Task: estimate the mTASK result for NbVB8 (No. 12).
Answer: DOS within ~0.2 eV of E_F 0.283 states/eV per atom

Task: estimate the r2SCANh result for ordered Cd0.25Hg0.75Te (No. 121) (3 GPa).
Answer: calculated lowest direct bandgap 0.500 eV

Q: What does EV93 give for KLiCu2Br4 (No. 23) ([010] axis strained uniaxially by -0.5%)?
A: The calculated lowest direct bandgap is 2.970 eV.

Q: What does r²SCAN give for CoAlGe (P4/nmm)?
A: The DOS within ~0.4 eV of E_F is 0.358 states/eV per atom, the spin polarisation near the Fermi level is 18.72 % and the largest on-site spin moment is 0.659 μ_B.

Q: What does CHGNet 0.3.0 (machine-learned potential) give for Ru2Si (Fm-3m) (at 8 GPa) (remark: without LO-TO splitting)?
A: The maximum zone-center phonon frequency (no LO-TO splitting) is 306 1/cm.

Q: What does optB88-vdW give for YAsO2F2 (No. 115)?
A: The volume per atom is 13.1 Å^3/atom.

Q: What does HSE give for Ca2HfZrSbP3 (No. 6)?
A: The heat of formation is -1.24 eV/atom.

Task: estimate the HSE12 result for Y2ZrTaAs2 (No. 71).
Answer: calculated energy gap 0.00 eV

Q: What does GGA-PBEsol give for TiPd5P (No. 123)?
A: The heat of formation is -0.65 eV/atom.

Task: estimate the MACE-MPA-0 (machine-learned potential) result for VSiC2 (Pmn21).
Answer: volume per atom 11.0 Å^3/atom

Q: What does GGA-PBEsol give for ordered Mg0.8Cd0.2S (No. 160) (remark: without LO-TO splitting)?
A: The maximum zone-center phonon frequency (no LO-TO splitting) is 402 1/cm.

Task: estimate the r²SCAN result for GaAl3P3As (No. 25).
Answer: shear modulus (VRH average) 51.49 GPa, aggregate Young's modulus Y (VRH) 128.9 GPa, polycrystalline Poisson's ratio ν (Hill average) 0.252, empirically predicted hardness H_V 7.775 GPa and isotropic aggregate V_P 7.019 km s⁻¹

Task: estimate the DSH result for Al2BP2As (No. 119) (-2.4% (001) biaxial strain, out-of-plane dimension fixed).
Answer: calculated energy gap 1.47 eV

Q: What does rVV10 give for Sn2SiS2Se4 (No. 156)?
A: The minimum optical phonon frequency ω_min at the Γ point (imaginary modes negative) is 20.19 1/cm.

Task: estimate the PET-OMat-S (machine-learned potential) result for Au2Ga2Sn (No. 164).
Answer: bulk modulus B_0 64 GPa

Task: estimate the GGA-PBEsol result for MgYZn2Ga (No. 119).
Answer: volume per atom 18.8 Å^3/atom

Q: What does r²SCAN give for In5AlN6 (No. 115) (remark: without LO-TO splitting)?
A: The maximum zone-center phonon frequency (no LO-TO splitting) is 658 1/cm.

Q: What does HSE give for Ba2ZrGeO6 (No. 123)?
A: The calculated energy gap is 3.49 eV.

Task: estimate the GGA-PBEsol result for AuIn (P4/nmm).
Answer: DOS within ~0.4 eV of E_F 0.288 states/eV per atom

Q: What does DFT-LDA give for anatase TiO2 (I41/amd) (+0.8% uniaxial strain along [001])?
A: The energy relative to the unstrained structure is 0.230 meV per atom and the uniaxial stress σ (positive in tension) is 0.832 GPa.

Q: What does GGA-PBEsol give for LuSb2O4Cl (No. 123) (remark: without LO-TO splitting)?
A: The maximum zone-center phonon frequency (no LO-TO splitting) is 557 1/cm.

Q: What does HSE give for ScSbCr2O6 (No. 146) (remark: not the ground state; doubtful)?
A: The hole effective mass (harmonic mean over directions) is 4.349 m0.

Task: estimate the HSE result for HfTiC (No. 69) (in the unit cell of HfMoC).
Answer: calculated energy gap 0.00 eV

Q: What does HSE give for CdHg2MnS4 (Cm) (remark: not the ground state)?
A: The total magnetic moment per atom is 0.62 Bohr magnetons per atom.